Simulation summary

## TaVP₂ (space group P3̄m1, No. 164)
PET-OMat-S (machine-learned potential) results
lowest ω_opt(Γ) (< 0 if imaginary): 180.5 cm-1

## Ga₄Ni₄SiGe (space group C2/m, No. 12)
HSE06 results
computed band gap: 0.00 eV

## Ga₃Cu₂ (space group P3̄m1, No. 164)
AM05 results
D(E) averaged from about 0.2 eV below to about 0.2 eV above EF: 0.378 states/eV per atom

## SnZnP₂ (space group P4̄m2, No. 115)
vdW-DF3-opt1 results
cell volume per atom: 22.4 Å³ per atom

## Sb₃Se₂ (space group R3̄m, No. 166), biaxially strained by -3.6% in the (0001) plane
r²SCAN+SOC results
D(E) averaged from about 0.2 eV below to about 0.2 eV above EF: 0.548 states/eV per atom
mean in-plane stress σ∥ (positive = tensile): -2.649 GPa

## Mo₃RuCN (space group Imm2, No. 44)
SCAN results
D(E) averaged from about 0.2 eV below to about 0.2 eV above EF: 0.472 states/eV per atom

## Au₃Cs₃P₂ (space group R3̄m, No. 166)
PET-OMat-S (machine-learned potential) results
elastic stiffness coefficient c44: 4.04 GPa
isotropic Poisson ratio (VRH): 0.396
polycrystalline longitudinal sound velocity: 1.962 km s⁻¹
shear sound speed (polycrystalline): 0.814 km s⁻¹
elastic-constant Debye temperature TD: 84.55 K

## beta-HgS (space group F-43m), +0.5% uniaxial strain along [001]
optPBE-vdW results
strain energy Es: 0.037 meV/atom
axial stress under uniaxial loading (tensile positive): 0.086 GPa

## Al₃Cu₂La (space group P6/mmm, No. 191)
PET-OMat-S (machine-learned potential) results
remark: without LO-TO splitting
highest phonon wavenumber at q = 0 (without LO–TO splitting): 386 cm-1

## NiPd₂Ta (space group P4/mmm, No. 123), biaxially strained by -1.2% in the (001) plane
r²SCAN+rVV10 results
cell volume per atom: 14.0 Å³ per atom

## ZnCsSb (space group P6₃/mmc, No. 194)
M06-SX results
computed band gap: 0.96 eV

## TaBa₂RbO₅ (space group Immm, No. 71), biaxially strained by +1.6% in the (010) plane
r2SCAN results
maximum first-shell Ba–neighbour separation r_max: 2.768 angstrom
strain component in the direction normal to (010): -1.196 %

## laitakarite (Bi4Se3) (space group R-3m), -4.5% uniaxial strain along [1-100]
GFN1-xTB (tight binding) results
remark: without LO-TO splitting
highest phonon wavenumber at q = 0 (without LO–TO splitting): 195 cm-1

## Hf2C (space group P-31m), on the lattice of Nb2C
HSE06 results
D(E) averaged from about 0.2 eV below to about 0.2 eV above EF: 0.601 states/eV per atom

## MgB₂S₄ (space group I4/m, No. 87)
PET-OMat-S+D3(BJ) (machine-learned potential) results
isotropic shear modulus μ (Hill approximation): 26.49 GPa
modulus of elasticity (Hill average): 66.89 GPa
elastic stiffness coefficient c11: 71.86 GPa
elastic stiffness coefficient c12: 33.26 GPa
elastic stiffness coefficient c13: 14.22 GPa
elastic stiffness coefficient c33: 172.8 GPa

## WGeSi (space group C2/m)
SevenNet-l3i5 (machine-learned potential) results
ΔHf: -0.14 eV/atom

## MgZn2CdS2Se2 (space group Pm)
PBEsol results
remark: without LO-TO splitting
highest phonon wavenumber at q = 0 (without LO–TO splitting): 345 cm-1

## MoHf₂ (space group Cmcm, No. 63)
HSE06 results
bulk modulus K: 127 GPa

## CdSbSe3 (space group R-3)
r²SCAN+D3(BJ) results
theoretical density: 5.667 g/cm³
average nearest-neighbor distance: 2.560 angstrom
unit cell dimension a: 6.777 angstrom
length of lattice vector c: 20.82 angstrom
average of the 4 shortest interatomic distances from the Sb site: 2.558 angstrom

## Cu₄K₄SeS₃ (space group Imm2, No. 44)
HSE06 results
ΔHf: -0.84 eV/atom

## TiSc₄O₄ (space group I4/m, No. 87)
PBEsol results
remark: without LO-TO splitting
highest phonon wavenumber at q = 0 (without LO–TO splitting): 499 cm-1

## NbGaSr₂O₆ (space group I4/m, No. 87)
PET-OMAD-S (machine-learned potential) results
remark: doubtful: the cell is unstable against strain in DFT
elastic stiffness coefficient c44: 47.08 GPa
isotropic Poisson ratio (VRH): 0.323
polycrystalline longitudinal sound velocity: 6.521 km s⁻¹
shear sound speed (polycrystalline): 3.336 km s⁻¹
elastic-constant Debye temperature TD: 483.7 K

## SnPt3S8 (space group C2/m)
DD-RSH-CAM+SOC results
computed direct band gap: 1.844 eV

## SnHgPbMgTe₄ (space group P2/m, No. 10)
PBEsol results
cell volume per atom: 29.4 Å³ per atom